First-principles data

TaB in Cmcm was studied in phonons alone in r2SCAN, at 300 K, where its r2SCAN electron mean free path at 300 K equals 17.7 nm. Within phonons alone in r2SCAN, at 300 K, RaPdAs in P6_3/mmc is found to have a r2SCAN electron mean free path at 300 K of 5.3 nm. Within phonons alone in r2SCAN, at 300 K, Ni2InSb in Pmma is found to have a r2SCAN electron mean free path at 300 K of 14.4 nm. Within phonons alone in r2SCAN, at 300 K, Sc2TlN in P63/mmc is found to have a r2SCAN electron mean free path at 300 K of 6.8 nm. Within phonons alone in r2SCAN, at 300 K, HfBi in P4/nmm is found to have a r2SCAN electron mean free path at 300 K of 6.1 nm. Within phonons alone in r2SCAN, at 300 K, ThB2C in Pmma is found to have a r2SCAN electron mean free path at 300 K of 15.5 nm. CaYSe2 in P4/mmm was studied in phonons alone in r2SCAN, at 300 K, where its r2SCAN electron mean free path at 300 K equals 8.2 nm. Within phonons alone in r2SCAN, at 300 K, CaF in P4/nmm is found to have a r2SCAN electron mean free path at 300 K of 38.4 nm.